[r2SCAN+U] Mg14ZnMnO16 (Pmmm), at 300 K: grain-interior phonon thermal conductivity parallel to a at 100 nm grain size = 12 W m⁻¹ K⁻¹, grain-interior phonon thermal conductivity parallel to b at 100 nm grain size = 10 W m⁻¹ K⁻¹, c-axis lattice thermal conductivity of a single 100 nm grain = 9.3 W m⁻¹ K⁻¹
[r2SCAN+U] orthorhombic Mn2NiO4 (Imma), 600 K: grain-interior phonon thermal conductivity parallel to a at 100 nm grain size = 7.5 W m⁻¹ K⁻¹, grain-interior phonon thermal conductivity parallel to b at 100 nm grain size = 5.4 W m⁻¹ K⁻¹, c-axis lattice thermal conductivity of a single 100 nm grain = 5.5 W m⁻¹ K⁻¹
[r2SCAN] hexagonal SrLiPO4 (P61), 300 K: grain-interior phonon thermal conductivity parallel to a at 100 nm grain size = 1.3 W m⁻¹ K⁻¹, grain-interior phonon thermal conductivity parallel to b at 100 nm grain size = 1.3 W m⁻¹ K⁻¹, c-axis lattice thermal conductivity of a single 100 nm grain = 1.5 W m⁻¹ K⁻¹
[r2SCAN] monoclinic AgSi2BO6 (C2/c), 300 K: grain-interior phonon thermal conductivity parallel to a at 100 nm grain size = 3.6 W m⁻¹ K⁻¹, grain-interior phonon thermal conductivity parallel to b at 100 nm grain size = 2.2 W m⁻¹ K⁻¹, c-axis lattice thermal conductivity of a single 100 nm grain = 5.7 W m⁻¹ K⁻¹
[r2SCAN] tetragonal NbScSi2O8 (I-4m2), 600 K: grain-interior phonon thermal conductivity parallel to a at 100 nm grain size = 5.7 W m⁻¹ K⁻¹, grain-interior phonon thermal conductivity parallel to b at 100 nm grain size = 5.7 W m⁻¹ K⁻¹, c-axis lattice thermal conductivity of a single 100 nm grain = 6.9 W m⁻¹ K⁻¹
[r2SCAN+U] Fe3BO6 (Pnma), at 600 K: grain-interior phonon thermal conductivity parallel to a at 100 nm grain size = 2.7 W m⁻¹ K⁻¹, grain-interior phonon thermal conductivity parallel to b at 100 nm grain size = 3.2 W m⁻¹ K⁻¹, c-axis lattice thermal conductivity of a single 100 nm grain = 3.1 W m⁻¹ K⁻¹
[r2SCAN+rVV10] orthorhombic ordered BaSe0.8S0.2 (Immm), 600 K: grain-interior phonon thermal conductivity parallel to a at 100 nm grain size = 2.1 W m⁻¹ K⁻¹, grain-interior phonon thermal conductivity parallel to b at 100 nm grain size = 2.1 W m⁻¹ K⁻¹, c-axis lattice thermal conductivity of a single 100 nm grain = 1.7 W m⁻¹ K⁻¹
[r2SCAN+rVV10] Ca2AsI (R-3m), at 600 K: grain-interior phonon thermal conductivity parallel to a at 100 nm grain size = 1.2 W m⁻¹ K⁻¹, grain-interior phonon thermal conductivity parallel to b at 100 nm grain size = 1.2 W m⁻¹ K⁻¹, c-axis lattice thermal conductivity of a single 100 nm grain = 0.65 W m⁻¹ K⁻¹